First-principles data

Formula	Symmetry	Functional	Remark	Result	expt.
Cu$_3$Pt$_3$Ru$_4$Ir$_2$O$_{24}$	Cmmm	r2SCAN	the magnetic order is undecided	maximum local magnetic moment 0.94 μ_B; volume magnetization μ$_{0M}$ 0.15 T; absolute spin polarisation at the Fermi level 7 %	-
V3As2O9	P4bm	r2SCAN+U	the magnetic order is undecided	maximum local magnetic moment 0.71 μ_B; volume magnetization μ$_{0M}$ 0.06 T; energy of the lowest non-ferromagnetic order relative to the ferromagnetic state -5.8 meV per magnetic atom	-
Ni$_2$GeTe	R3m	r2SCAN	the magnetic order is undecided	maximum local magnetic moment 0.71 μ_B; volume magnetization μ$_{0M}$ 0.01 T; absolute spin polarisation at the Fermi level 2 %; energy of the lowest non-ferromagnetic order relative to the ferromagnetic state 2 meV per magnetic atom	-
ScCoRhGa	F-43m	r2SCAN	-	maximum local magnetic moment 1.01 μ_B; volume magnetization μ$_{0M}$ 0.00 T; absolute spin polarisation at the Fermi level 0.00 %; energy of the lowest non-ferromagnetic order relative to the ferromagnetic state -36 meV per magnetic atom	-
Ce$_5$Si$_4$	P6/mmm	r2SCAN	the magnetic order is undecided	maximum local magnetic moment 1.10 μ_B; volume magnetization μ$_{0M}$ 0.27 T; absolute spin polarisation at the Fermi level 34 %; energy of the lowest non-ferromagnetic order relative to the ferromagnetic state -1 meV per magnetic atom	-
LaYO2	C2/m	r2SCAN	the magnetic order is undecided	maximum local magnetic moment 0.07 μ_B; volume magnetization μ$_{0M}$ 0.07 T; absolute spin polarisation at the Fermi level 12 %	-
Fe7Co	Im-3m	r2SCAN	-	maximum local magnetic moment 2.82 μ_B; volume magnetization μ$_{0M}$ 2.55 T; absolute spin polarisation at the Fermi level 64 %; energy of the lowest non-ferromagnetic order relative to the ferromagnetic state 181 meV per magnetic atom	-
CaEu$_2$Ag$_2$	P4/mbm	r2SCAN	-	maximum local magnetic moment 6.93 μ_B; volume magnetization μ$_{0M}$ 0.00 T; absolute spin polarisation at the Fermi level 0.00 %; energy of the lowest non-ferromagnetic order relative to the ferromagnetic state -19 meV per magnetic atom	-
K$_2$Ni$_9$In$_2$Sn$_5$	P-3m1	r2SCAN+rVV10	the magnetic order is undecided	maximum local magnetic moment 0.13 μ_B; volume magnetization μ$_{0M}$ 0.02 T; absolute spin polarisation at the Fermi level 29 %; energy of the lowest non-ferromagnetic order relative to the ferromagnetic state 1 meV per magnetic atom	-
CrAs	P6$_3$/mmc	r2SCAN	-	maximum local magnetic moment 2.83 μ_B; volume magnetization μ$_{0M}$ 0.00 T; absolute spin polarisation at the Fermi level 0.00 %; energy of the lowest non-ferromagnetic order relative to the ferromagnetic state -25 meV per magnetic atom	CrAs (phase not stated): ordered moment = 1.7 μB (for Cr, helimagnetic, ambient pressure, neutron diffraction); CrAs (zincblende, F-43m): saturation magnetisation = 0.704 T
Pd$_2$O$_3$	Cmmm	r2SCAN	the magnetic order is undecided	maximum local magnetic moment 0.20 μ_B; volume magnetization μ$_{0M}$ 0.03 T; absolute spin polarisation at the Fermi level 31 %; energy of the lowest non-ferromagnetic order relative to the ferromagnetic state 0.9 meV per magnetic atom	-
Yb$_4$ZrN$_4$	C2/m	r2SCAN	the magnetic order is undecided	maximum local magnetic moment 0.48 μ_B; volume magnetization μ$_{0M}$ 0.19 T; absolute spin polarisation at the Fermi level 92 %; energy of the lowest non-ferromagnetic order relative to the ferromagnetic state 3 meV per magnetic atom	-